DFT results

DFT (r2SCAN) gives V<sub>5</sub>W<sub>11</sub> (P4/mmm, No. 123) a density of states at the Fermi level of 0.41 per eV per atom.
r²SCAN shifted to the HSE06 gap + spin-orbit coupling predicts that La<sub>2</sub>Hf<sub>2</sub>O<sub>5</sub>Te<sub>2</sub> (I4/mmm, No. 139) has a RI (long-wavelength limit) of 2.48, a high-frequency dielectric constant ε<sub>∞</sub> of 6.16, a RI at 589 nm of 2.72, a long-wavelength birefringence of 0.059, an optical birefringence at 589 nm of 0.136 and a threshold energy for direct absorption of 1 per micrometer of 1.93 eV.
DFT (r2SCAN) gives Ti<sub>2</sub>Co<sub>2</sub>RhIrSi<sub>2</sub> (P-4m2, No. 115) an E<sub>f</sub> of -0.79 eV/atom.
DFT (r2SCAN) gives VPd<sub>15</sub>In<sub>4</sub> (P4/mmm, No. 123) an E<sub>f</sub> of -0.45 eV/atom.
r²SCAN+rVV10 predicts that C<sub>10</sub>H<sub>14</sub>O<sub>5</sub> (P-1, No. 2) has a C<sub>44</sub> of 6.3 GPa, a C<sub>55</sub> of 7.6 GPa, a C<sub>66</sub> of 6.7 GPa, a C<sub>14</sub> of -1.3 GPa, a C<sub>15</sub> of 5.2 GPa and a C<sub>16</sub> of -3.9 GPa.
r²SCAN+rVV10 predicts that K<sub>2</sub>ScHCl<sub>6</sub> (C2/m, No. 12) has an energy separation between the two highest valence bands of 0.05 eV.
DFT (r2SCAN) gives the 121Sb Mössbauer resonance in CuSb<sub>2</sub> (Pnnm, No. 58) a Sb IS vs. InSb of -2.13 mm/s, an eQV_zz(Sb) of -3.24 mm/s, an EFG tensor eigenvalue V<sub>zz</sub> for Sb of 7.39 ×10²¹ V/m² and an antimony electric field gradient (EFG) asymmetry parameter of 0.59.
r²SCAN+U gives Cs3CeAc2O6 (C2/m) a calculated band gap of 0.33 eV.